Task: estimate the PBE result for a VTi5C6(010) slab in C2/m (13.6 Å thick layer).
Answer: calculated bandgap 0.0 eV

Task: estimate the PBE+D3(BJ) result for a two-dimensional crystal of indium monoselenide (InSe) in R3m (3-layer-thick film).
Answer: mean nearest-neighbour (NN) spacing 2.656 Å, geometric thickness (center to center of the outermost atoms) 21.98 Å and average layer spacing d_avg 8.305 Å

Q: What does PBE give for a slab model of the (110) surface of NiRuSi2 (approximately 8 Å thick)?
A: The WF is 4.7 eV.

Task: estimate the SevenNet-l3i5 (machine-learned potential) result for Sn2Si3C2Ge3 in R3m (remark: doubtful: it relaxed to a cell whose proportions differ from the given one's by over 8%; without LO-TO splitting).
Answer: top zone-centre optical mode 823 1/cm

Q: What does LDA give for Pd2Pt2GeSi in Cm?
A: The DOS near E_F (about ±0.4 eV) is 0.301 states/eV per atom.

Task: estimate the WC result for InScSiGeO7 in P1 (remark: doubtful).
Answer: hole effective mass (harmonic mean over directions) 2.165 mₑ

Q: What does PW91 give for an Al2SrSi2(10-11) slab in P-3m1 (13.0 Å thick layer)?
A: The WF is 3.3 eV.

Task: estimate the r2SCAN result for a neutral copper monovacancy in Cu3YTe3 in R-3 (28-atom simulation cell, with respect to the elemental phases) (remark: doubtful: it includes the strain energy of another functional's geometry).
Answer: formation enthalpy -0.2 eV

Q: What does PBEsol give for a neutral Nb-on-Te antisite (next to 2 Nb and 1 W) in a sheet of WNbTe4 (36-atom cell) (remark: doubtful)?
A: The WF is 4.9 eV.

Task: estimate the PBEsol result for a ZnMgO2(010) slab in Pmc21 (5.6 Å thick layer).
Answer: surface energy 1.3 J m⁻²

Q: What does PBEsol give for a NiRu(110) slab in P4/mmm (9.1 Å thick layer)?
A: The surface energy is 2.9 J m⁻².

Task: estimate the r2SCAN+SOC result for a NbTi2HfN4(010) slab in C2/m (6.1 Å thick layer).
Answer: DOS near E_F (about ±0.2 eV) 0.498 states/eV per atom

Q: What does PBE give for a ZnCdO2(010) slab in Pmc21 (6.1 Å thick layer)?
A: The surface energy is 0.7 J m⁻².

Q: What does PBEsol give for an O'3-sodium nickelate(100) slab (5.0 Å thick layer)?
A: The net magnetic moment μ is 0.2 μ_B/atom.

Task: estimate the PBEsol result for the (110) surface of ScVMnCo in P4mm (4.1 Å film) (remark: doubtful).
Answer: surface energy 2.1 J m⁻²

Task: estimate the LDA result for a two-dimensional crystal of cadmium(II) chloride (CdCl2) in R-3m (2-layer-thick film).
Answer: ionization energy 8.2 eV